We ran r2SCAN on BaZr(BO3)2 in R-3c, no. 167 and found that its zz component of the O electric-field-gradient tensor in its principal axis system is -5.38 ×10²¹ V/m², its EFG asymmetry parameter η at the O site is 0.93, its magnitude of C_Q(O) is 3.33 MHz and its maximum oxygen nuclear quadrupole resonance (NQR) frequency is 0.892 MHz.
When Li2ZnGeO4 in Pc, no. 7 is calculated with r2SCAN, the zz component of the Zn electric-field-gradient tensor in its principal axis system is -1.53 ×10²¹ V/m², the EFG asymmetry parameter η at the Zn site is 0.04, the magnitude of C_Q(Zn) is 4.53 MHz, the maximum zinc nuclear quadrupole resonance (NQR) frequency is 1.36 MHz, the zz component of the Ge electric-field-gradient tensor in its principal axis system is -0.76 ×10²¹ V/m² and the EFG asymmetry parameter η at the Ge site is 0.47.
When LaMgSn in Pnma, no. 62 is calculated with r2SCAN, the zz component of the La electric-field-gradient tensor in its principal axis system is 4.61 ×10²¹ V/m², the EFG asymmetry parameter η at the La site is 0.67, the magnitude of C_Q(La) is 22.9 MHz, the maximum lanthanum nuclear quadrupole resonance (NQR) frequency is 4.68 MHz, the zz component of the Mg electric-field-gradient tensor in its principal axis system is 0.51 ×10²¹ V/m² and the EFG asymmetry parameter η at the Mg site is 0.75.
When NaLiPbSe2 in C2/m, no. 12 is calculated with r2SCAN+rVV10, the zz component of the Na electric-field-gradient tensor in its principal axis system is 0.20 ×10²¹ V/m², the EFG asymmetry parameter η at the Na site is 0.56, the magnitude of C_Q(Na) is 0.506 MHz, the maximum sodium nuclear quadrupole resonance (NQR) frequency is 0.266 MHz, the zz component of the Li electric-field-gradient tensor in its principal axis system is 0.034 ×10²¹ V/m² and the EFG asymmetry parameter η at the Li site is 0.42.
We ran r2SCAN on Ca3Ga3Al2 in Cmcm and found that its zz component of the Al electric-field-gradient tensor in its principal axis system is 0.85 ×10²¹ V/m², its EFG asymmetry parameter η at the Al site is 0.90, its magnitude of C_Q(Al) is 3.01 MHz and its maximum aluminum nuclear quadrupole resonance (NQR) frequency is 0.809 MHz.
We ran r2SCAN on La3PtCu in P-1, no. 2 and found that its zz component of the Cu electric-field-gradient tensor in its principal axis system is 6.67 ×10²¹ V/m², its EFG asymmetry parameter η at the Cu site is 0.64, its magnitude of C_Q(Cu) is 35.5 MHz and its maximum copper nuclear quadrupole resonance (NQR) frequency is 18.9 MHz.
When CaMgZn2Al in I-4m2, no. 119 is calculated with r2SCAN, the zz component of the Ca electric-field-gradient tensor in its principal axis system is 1.15 ×10²¹ V/m², the EFG asymmetry parameter η at the Ca site is 0.00, the magnitude of C_Q(Ca) is 1.13 MHz, the maximum calcium nuclear quadrupole resonance (NQR) frequency is 0.243 MHz, the zz component of the Mg electric-field-gradient tensor in its principal axis system is -0.14 ×10²¹ V/m² and the EFG asymmetry parameter η at the Mg site is 0.00.
When Sr2Cu2ZrS5 in C2/m, no. 12 is calculated with r2SCAN, the zz component of the Sr electric-field-gradient tensor in its principal axis system is 4.97 ×10²¹ V/m², the EFG asymmetry parameter η at the Sr site is 0.37, the magnitude of C_Q(Sr) is 36.7 MHz, the maximum strontium nuclear quadrupole resonance (NQR) frequency is 6.05 MHz, the zz component of the Cu electric-field-gradient tensor in its principal axis system is 2.07 ×10²¹ V/m² and the EFG asymmetry parameter η at the Cu site is 0.26.
When C11H20AuClN4O in P-1 is calculated with r2SCAN+rVV10, the zz component of the O electric-field-gradient tensor in its principal axis system is 16.0 ×10²¹ V/m², the EFG asymmetry parameter η at the O site is 0.98, the magnitude of C_Q(O) is 9.91 MHz, the maximum oxygen nuclear quadrupole resonance (NQR) frequency is 2.63 MHz, the zz component of the Cl electric-field-gradient tensor in its principal axis system is 2.26 ×10²¹ V/m² and the EFG asymmetry parameter η at the Cl site is 0.12.
When ScHf2Zr7 in Immm is calculated with r2SCAN, the zz component of the Sc electric-field-gradient tensor in its principal axis system is 3.83 ×10²¹ V/m², the EFG asymmetry parameter η at the Sc site is 0.34, the magnitude of C_Q(Sc) is 20.4 MHz, the maximum scandium nuclear quadrupole resonance (NQR) frequency is 4.32 MHz, the zz component of the Hf electric-field-gradient tensor in its principal axis system is -8.90 ×10²¹ V/m² and the EFG asymmetry parameter η at the Hf site is 0.90.
We ran r2SCAN+rVV10 on K2NaLiSe2 in Ibam and found that its zz component of the K electric-field-gradient tensor in its principal axis system is 0.89 ×10²¹ V/m², its EFG asymmetry parameter η at the K site is 0.40, its magnitude of C_Q(K) is 1.30 MHz, its maximum potassium nuclear quadrupole resonance (NQR) frequency is 0.669 MHz, its zz component of the Na electric-field-gradient tensor in its principal axis system is -0.48 ×10²¹ V/m² and its EFG asymmetry parameter η at the Na site is 0.74.
We ran r2SCAN on YbCrSb3 in Pbcm, no. 57 and found that its zz component of the Cr electric-field-gradient tensor in its principal axis system is -0.59 ×10²¹ V/m², its EFG asymmetry parameter η at the Cr site is 0.67, its magnitude of C_Q(Cr) is 2.15 MHz and its maximum chromium nuclear quadrupole resonance (NQR) frequency is 1.15 MHz.
We ran r2SCAN on Ba2SrYO4 in P2/m, no. 10 and found that its zz component of the Sr electric-field-gradient tensor in its principal axis system is 7.29 ×10²¹ V/m², its EFG asymmetry parameter η at the Sr site is 0.80, its magnitude of C_Q(Sr) is 53.8 MHz, its maximum strontium nuclear quadrupole resonance (NQR) frequency is 8.48 MHz, its zz component of the Y electric-field-gradient tensor in its principal axis system is 6.68 ×10²¹ V/m² and its EFG asymmetry parameter η at the Y site is 0.34.
We ran r2SCAN on Y2Co2Zn in P4/mbm, no. 127 and found that its zz component of the Y electric-field-gradient tensor in its principal axis system is 5.26 ×10²¹ V/m², its EFG asymmetry parameter η at the Y site is 0.12, its zz component of the Co electric-field-gradient tensor in its principal axis system is 1.77 ×10²¹ V/m², its EFG asymmetry parameter η at the Co site is 0.49, its magnitude of C_Q(Co) is 18.0 MHz and its maximum cobalt nuclear quadrupole resonance (NQR) frequency is 3.76 MHz.
We ran r2SCAN on CaIrPtAl2 in P4/nmm, no. 129 and found that its zz component of the Ca electric-field-gradient tensor in its principal axis system is -0.09 ×10²¹ V/m², its EFG asymmetry parameter η at the Ca site is 0.00, its magnitude of C_Q(Ca) is 0.086 MHz and its maximum calcium nuclear quadrupole resonance (NQR) frequency is 0.018 MHz.
When Ni(CH3O2N2)2·2H2O in C2/c, no. 15 is calculated with r2SCAN+U+rVV10, the zz component of the Ni electric-field-gradient tensor in its principal axis system is -3.39 ×10²¹ V/m², the EFG asymmetry parameter η at the Ni site is 0.76, the magnitude of C_Q(Ni) is 13.3 MHz, the maximum nickel nuclear quadrupole resonance (NQR) frequency is 7.24 MHz, the zz component of the C electric-field-gradient tensor in its principal axis system is 2.79 ×10²¹ V/m² and the EFG asymmetry parameter η at the C site is 0.13.